crystal & space group & case & method & result \\
\hline
Ge & Fd-3m & Ti on Ge's site at the perfect screw dislocation, Burgers vector 1/2⟨110⟩, line along ⟨110⟩, core structure: glide set, reconstructed with a double period, one defect per 16.1 Å of line & r2SCAN & distance between titanium and its closest atom in the bulk, charge 0 2.52 Å; Löwdin atomic charge on Ti in the bulk (q = 0) 0.95 e; V$_{rel}$ in bulk (charge state 0) 7.1 Å^3 \\
aluminum (Al) & Fm-3m & substitutional Ti on the Al site at the 1/2⟨110⟩ 60° dislocation, 1/2⟨110⟩(111) slip system, dislocation line along ⟨110⟩, one defect every 8.5 Å along the dislocation & PBEsol & distance between Ti and its closest neighboring atom at the core 2.69 Å; q_Löwdin(Ti) at the dislocation core 0.46 e; distance of the lowest-energy site from the dislocation core centre 1.0 Å; excess Voronoi volume of its most stable site in the clean dislocation core -1.8 % \\